Q: What does r²SCAN+D3(BJ)-ATM give for NbO4Tl (Pnc2) (at the lattice parameters of InNbO4)?
A: The calculated lowest direct bandgap is 2.906 eV.

Q: What does DD-RSH-CAM give for AlO3Y (R3c) (at the lattice parameters of BiAlO3)?
A: The calculated lowest direct bandgap is 8.265 eV.